Simulation summary

compound & system & functional & remark & rotationally averaged electronic polarisability in the static limit [Å^3] \\
\hline
gaseous MgCp2(OH2) & name: aquabis(cyclopentadienyl)magnesium & ωB97M-V without VV10//ωB97X-D3(BJ) & not checked against measurements & 19.5 \\
gaseous Ti(CH2Ph)Cl3 & name: (benzyl)trichlorotitanium & ωB97M-V without VV10//ωB97X-D3(BJ) & not checked against measurements & 24.7 \\
gaseous Y(NH2)(OEt)2 & name: amidodiethoxoyttrium & ωB97M-V without VV10//ωB97X-D3(BJ) & not checked against measurements & 16.4 \\
gaseous SbCl2(NiPr2) & name: dichloro(diisopropylamido)antimony & ωB97M-V without VV10//ωB97X-D3(BJ) & not checked against measurements & 22.3 \\